Calculated properties

crystal & space group & system & functional & remark & result \\
\hline
L12 Ni₃Ge & Pm3̄m & -4.5% isotropic strain within the (111) plane & PBEsol & - & average Fermi velocity 1.659 10⁵ m/s; strain energy Es 69.57 meV per atom; average in-plane normal stress (+ tensile, − compressive) -24.94 GPa \\
Sc3Zr & Pm-3m & - & WC & doubtful & average Fermi velocity 1.872 10⁵ m/s \\
Al₂Y & I4/mmm & - & PBEsol & doubtful & average Fermi velocity 5.032 10⁵ m/s \\
TaVMoRu & F-43m & - & r2SCAN & doubtful & average Fermi velocity 3.339 10⁵ m/s \\